DFT results

When rhombohedral GeC in R3m, no. 160 is calculated with r2SCAN meta-GGA, the ε(0) is 11.
When orthorhombic BaSrO4 in Cmmm, no. 65 (+0.5% biaxial strain in the (100) plane) is calculated with DFT-LDA, the ε(0) is 20.
When CsK2BiF6 in R3 (at 6 GPa) is calculated with r2SCAN meta-GGA, the ε(0) is 6.
We ran GGA-PBEsol on Li2AuInCl6 in R3 and found that its ε(0) is 10.
When triclinic AlPS3Se in P1, no. 1 (+1.6% biaxial strain in the (001) plane) is calculated with r2SCAN meta-GGA, the ε(0) is 7.
We ran GGA-PBEsol on orthorhombic MgZnGeO4 in Cmc21, no. 36 and found that its ε(0) is 20.
We ran GGA-PBEsol on monoclinic Sr6SSe3Te2 in C2/m, no. 12 and found that its ε(0) is 12.
We ran r2SCAN meta-GGA on InVO4 in Cmcm (-0.75% biaxial strain in the (100) plane) and found that its ε(0) is 9.
We ran r2SCAN meta-GGA on orthorhombic BaScLiSSe2 in Cmcm, no. 63 (+1% biaxial strain in the (100) plane) and found that its ε(0) is 18.
When hexagonal SrPdO3 in P6322, no. 182 is calculated with GGA-PBEsol, the ε(0) is 11.
We ran GGA-PBEsol on monoclinic Mg4ZnHgO6 in C2/m, no. 12 and found that its ε(0) is 24.
When cubic Cs2RbIrH6 in Fm-3m, no. 225 is calculated with r2SCAN+D3(BJ)-ATM, the ε(0) is 8.
When α-Si3N4 (+6.75% shear strain between [0001] and [11-20]) is calculated with r2SCAN meta-GGA, the ε(0) is 8. In experiments on unstrained Si3N4 (α, P31c), the static permittivity is 7.68 (CVD, at 35 GHz, density 3.15 g/cm3).
When tetragonal Cs2BiOF5 in I4mm, no. 107 is calculated with r2SCAN+D3(BJ)-ATM, the ε(0) is 6.
We ran GGA-PBEsol on tetragonal BeZn3Se4 in P-4m2, no. 115 and found that its ε(0) is 10.
When Al5C3N in P63mc is calculated with GGA-PBEsol, the ε(0) is 15.